According to HSE06, CuIn<sub>3</sub>P<sub>2</sub>Te<sub>2</sub> [No. 115] has a net magnetization of 0.00 Bohr magnetons per atom. According to r2SCAN+rVV10, the (110) surface of Sc3Pd4Ge4 [Immm] has a vacuum work function of 4.01 eV. According to r²SCAN, AlB2-type VB2 [P6/mmm] has a theoretical energy band gap of 0.00 eV. As measured, it has a band gap of 0 eV (a metal, no gap). According to r²SCAN, the (10-1) surface of ScTi2O5 [C2/c] has an E<sub>surf</sub> of 1.17 J/m^2. At the r²SCAN level, Y<sub>4</sub>Pd<sub>3</sub>Ga<sub>16</sub> [No. 123] shows a net magnetization of 0.00 Bohr magnetons per atom. At the HSE06 level, AgCrF6 [P-1] shows a theoretical energy band gap of 2.36 eV. At the r²SCAN level, Zr<sub>4</sub>GaC<sub>2</sub> [No. 63] shows a photon-energy span of the hyperbolic band of 0.00 eV, a C*<sub>ab</sub> of 2, a L* colour parameter of 71, an a* of 0.00, a CIE 1976 colour parameter b* of -2 and a lowest plasma energy E<sub>p</sub> over electric-field directions of 2.46 eV. According to r²SCAN, the (001) surface of Sr3In4Al2 [Cm] has an E<sub>surf</sub> of 0.55 J/m^2. At the r²SCAN level, a (001) slab of Ca<sub>7</sub>SiN<sub>6</sub> [No. 60] (remark: perhaps lowered by a distortion) shows an E<sub>surf</sub> of 1.29 J/m^2. At the HSE06 with spin-orbit coupling where it matters, at 300 K level, RuSeS [No. 198] shows a HSE06 hole DOS mass of 5.32 m_0. At the r²SCAN level, Sr<sub>3</sub>In<sub>3</sub>Ga<sub>2</sub> [No. 63] shows a net magnetization of 0.00 Bohr magnetons per atom. According to GW (G0W0 from r2SCAN), NaInSn<sub>2</sub> [No. 19] (start: r²SCAN) has a theoretical energy band gap of 0.48 eV. At the r²SCAN level, the (110) surface of Mn4Al11 [P-1] shows an E<sub>surf</sub> of 1.51 J/m^2. According to r²SCAN, Ba<sub>2</sub>UN<sub>3</sub> [No. 15] (remark: the magnetic order is undecided) has a net magnetization of 0.00 Bohr magnetons per atom. According to r2SCAN, from the optical spectrum, MnPt<sub>2</sub> [No. 141] has a plasma frequency ω<sub>p</sub> of the free electrons of 3.29 eV. According to r2SCAN+rVV10, NiAs-type TiS has a net magnetization of 0.00 Bohr magnetons per atom.